Simulation summary

Compound, System, Method, Remark, Energy of the final state relative to the neutral passivated site alone and NH3 in the gas [eV]
a Si dangling bond (backed by three O) near the interface of SiO2 on Si0.75Ge0.25(001) strained to Si, "3.6 Å into the amorphous SiO2 from interface 2, total charge 0, reaction: Si-H + NH3 → Si-NH2 + H2", HSE, one path at one site in one model; an end point may not be fully relaxed; the products have a lower arrangement; not checked against measurements, -0.02
a Si dangling bond (backed by two Si and one O) near the interface of HfO2 on Si(001), "0.4 Å into the Si from interface 1, the upper (001) face of Si against HfO2, total charge 0, reaction: Si-H + NH3 → Si-NH2 + H2", HISS, one path at one site in one model; the products have a lower arrangement; not checked against measurements, 0.33